Calculated properties

crystal, space group, functional, result
OsNF5, P-1, r²SCAN, largest site-resolved magnetic moment 1.13 Bohr magnetons; magnetisation μ0M 0.00 T; energy by which FM order is favored over the best competing order -39.5 meV per magnetic atom
V2F5, C2/c, r2SCAN+U, largest site-resolved magnetic moment 2.19 Bohr magnetons; magnetisation μ0M 0.66 T; energy by which FM order is favored over the best competing order 3.1 meV per magnetic atom
MnMoF5, C2/c, r2SCAN+U, largest site-resolved magnetic moment 4.16 Bohr magnetons; magnetisation μ0M 0.00 T; energy by which FM order is favored over the best competing order -5 meV per magnetic atom
TlMnO(OH)3, C2, r2SCAN+rVV10, largest site-resolved magnetic moment 2.31 Bohr magnetons; magnetisation μ0M 0.00 T; energy by which FM order is favored over the best competing order -112 meV per magnetic atom
NiRb2O2, I4/mmm, r²SCAN, largest site-resolved magnetic moment 1.28 Bohr magnetons; magnetisation μ0M 0.00 T; energy by which FM order is favored over the best competing order -5 meV per magnetic atom
GdIrGe, Pnma, r²SCAN, largest site-resolved magnetic moment 7.07 Bohr magnetons; magnetisation μ0M 0.00 T; absolute spin polarisation at the Fermi level 0.0 %; energy by which FM order is favored over the best competing order -4 meV per magnetic atom
Mn3ReC, P4/mmm, r²SCAN, largest site-resolved magnetic moment 4.08 Bohr magnetons; magnetisation μ0M 0.39 T; absolute spin polarisation at the Fermi level 76 %; energy by which FM order is favored over the best competing order -261 meV per magnetic atom
MoBaSi2O6, I4/m, r2SCAN+U, largest site-resolved magnetic moment 1.99 Bohr magnetons; magnetisation μ0M 0.00 T; energy by which FM order is favored over the best competing order -688 meV per magnetic atom
OsCuCa3O6, R-3c, r²SCAN, largest site-resolved magnetic moment 1.26 Bohr magnetons; magnetisation μ0M 0.00 T; energy by which FM order is favored over the best competing order -26.8 meV per magnetic atom
Cu3Ca2O5, Cmmm, r²SCAN, largest site-resolved magnetic moment 0.51 Bohr magnetons; magnetisation μ0M 0.00 T; energy by which FM order is favored over the best competing order -78 meV per magnetic atom
OsIrO4, Cmmm, r²SCAN, largest site-resolved magnetic moment 0.25 Bohr magnetons; magnetisation μ0M 0.00 T; absolute spin polarisation at the Fermi level 0.0 %; energy by which FM order is favored over the best competing order -10 meV per magnetic atom
CrTiS2, P-3m1, GGA-PBE, largest site-resolved magnetic moment 2.72 Bohr magnetons; magnetisation μ0M 0.00 T; absolute spin polarisation at the Fermi level 0.0 %; energy by which FM order is favored over the best competing order -62 meV per magnetic atom